{"compound": "Fe3O4(100) (Fd-3m) on a MgSe(100) (Fm-3m) substrate", "method": "r2SCAN+rVV10", "shortest distance across [Å]": 2.22, "interface dipole [eV]": -0.11}
{"compound": "TiH2/3C-SiC(100) Schottky contact", "method": "DFT-r2SCAN", "interface energy [J/m²]": 2.03}
{"compound": "film of Ga2AsP(112) (P-4m2) [zincblende (110)] on Ge(110) (Fd-3m), lattice match 2", "method": "DFT-HSE06", "remark": "not checked against measurements", "valence offset (film less substrate) [eV]": -0.77, "conduction offset (film less substrate) [eV]": 0.28}
{"compound": "Zn on ZnTe(110)", "method": "r2SCAN with HSE06 band edges", "remark": "this method failed a lab check: a barrier's change between two contacts on one III–V crystal; this method failed a lab check: a barrier's change between two nitrides or other such compounds on Si or Ge", "electron barrier [eV]": 1.11, "hole barrier [eV]": 0.85}
{"compound": "Bi12GeO20(110) (I23) on a Dy2O3(110) (Ia-3) substrate", "method": "r2SCAN+rVV10", "work of separation [J/m²]": 1.27, "shortest distance across [Å]": 2.18, "interface dipole [eV]": 0.94}
{"compound": "Pm-3m NiAl(111) on R-3m RbSmO2(0001)", "method": "r2SCAN+rVV10", "shortest distance across [Å]": 3.31, "interface dipole [eV]": 2.74}
{"compound": "Cu2MgSiSe4(110) (Pmn21) on an InPO4(010) (Cmcm) substrate", "method": "r2SCAN+rVV10", "work of separation [J/m²]": 0.61, "shortest distance across [Å]": 1.94, "interface dipole [eV]": -1.39}
{"compound": "ZrH2(101) (I4/mmm) on an Y3GaO6(110) (Cmc21) substrate", "method": "r2SCAN+rVV10", "remark": "this method failed a lab check: work of separation", "work of separation [J/m²]": 1.32}